Compound	Case	Functional	Remark	Result
amorphous Al2O3 with 7.2 OH per nm²	reaction [C6H5S]* + MoCl5 → Cl* + [C6H5S]MoCl4 at a full inhibitor layer of benzenethiol (bound by PhSH + OH* → C6H5S* + H2O; 2.7 per nm²), 1.11 nm² cell	HSE06-D3(BJ)//r2SCAN+rVV10	not checked against measurements; a higher saddle may lie on the way; a lower path may exist; one patch of a glass that a learned potential made; the slab has a lower form; the top may be a constrained point on the way into the layer	transition-state energy referenced to the reactants at infinite separation -0.77 eV
Ru (0001), bare	reaction AlMe3 → AlMe2* + Me* (AlMe3 = trimethylaluminium) at a full inhibitor layer of (dimethylamino)trimethylsilane (bound by SiMe3(NMe2) → SiC5H14N* + ½ H2; 1.9 per nm²), 1.57 nm² surface unit cell	r2SCAN+rVV10	not checked against measurements; from a constrained structure, not a true saddle; other bonds change too; the inhibitors move aside, over an unknown barrier; the top may be a constrained point on the way into the layer	transition-state energy referenced to the reactants at infinite separation -0.33 eV
W (110), bare	reaction [C2H5O]* + Hf(NMe2)4 → NMe2* + [C2H5O]Hf(NMe2)3 (Hf(NMe2)4 = tetrakis(dimethylamido)hafnium) at a full inhibitor layer of ethanol (bound by EtOH → C2H5O* + ½ H2; 6.7 per nm²), less one molecule per cell,, 1.48 nm² surface unit cell	r2SCAN+rVV10	not checked against measurements; from a constrained structure, not a true saddle; the reference layer relaxed to a lower form	transition-state energy referenced to the reactants at infinite separation 2.57 eV; activation barrier from the adsorbed state 3.28 eV
OH-terminated amorphous SiO2 (4.1 OH nm⁻²)	reaction O-H* + MoCl5 → O-MoCl4* + HCl at a full inhibitor layer of phenylphosphonic acid (bound by PhPO3H2 + OH* → PC6H6O3* + H2O; 3.4 per nm²), less one molecule per cell,, 1.45 nm² surface unit cell	HSE06-D3(BJ)//r2SCAN+rVV10	not checked against measurements; from a constrained structure, not a true saddle; one patch of a glass that a learned potential made; the slab has a lower form	transition-state energy referenced to the reactants at infinite separation 0.43 eV; activation barrier from the adsorbed state 2.35 eV; shift of the transition-state energy by the inhibitor, inhibited less uninhibited surface, each at its best site 0.94 eV